Hf<sub>6</sub>CO<sub>2</sub>(0001) (space group P-31m, #162) was studied in r²SCAN, where its surface energy γ equals 1.60 J/m2. Within r²SCAN, GdMg<sub>2</sub>Au(041) (space group Cmcm, #63) is found to have a surface energy γ of 1.03 J/m2. Within r²SCAN+rVV10, the (100) surface of InSb15Br48 (space group Cm) is found to have a surface energy γ of 0.15 J/m2. Within r²SCAN, Zn<sub>16</sub>HfTi<sub>7</sub>O<sub>32</sub>(021) (space group C2/m, #12) is found to have a surface energy γ of 1.08 J/m2. The (110) surface of Sc3Ir4Ga8 (space group Fm-3m) was studied in r²SCAN, where its surface energy γ equals 1.44 J/m2. Within r²SCAN, ZnAl<sub>4</sub>As<sub>4</sub>Se(0001) (space group R3m, #160) (remark: may be polar) is found to have a surface energy γ of 1.02 J/m2. Within r²SCAN, ordered Ta<sub>0.4</sub>Nb<sub>0.6</sub>(107) (space group I4/mmm, #139) is found to have a surface energy γ of 2.43 J/m2. A (100)-oriented surface of Rh<sub>16</sub>W<sub>7</sub>O<sub>44</sub>(ClO<sub>4</sub>) (space group Fmmm, #69) was studied in r²SCAN, where its surface energy γ equals 1.16 J/m2. Na<sub>3</sub>InS<sub>3</sub>(010) (space group C2/c, #15) was studied in r²SCAN, where its surface energy γ equals 0.31 J/m2. Dy<sub>2</sub>Fe<sub>12</sub>Al<sub>5</sub>(11-23) (space group R3m, #160) was studied in r²SCAN, where its surface energy γ equals 1.92 J/m2. The (001) surface of Lu2Ni2Al (space group Immm) (no spin) was studied in r²SCAN+rVV10, where its surface energy γ equals 1.64 J/m2. Within r²SCAN+rVV10, BaLa<sub>2</sub>O<sub>4</sub>(302) (space group Pnma, #62) is found to have a surface energy γ of 0.97 J/m2.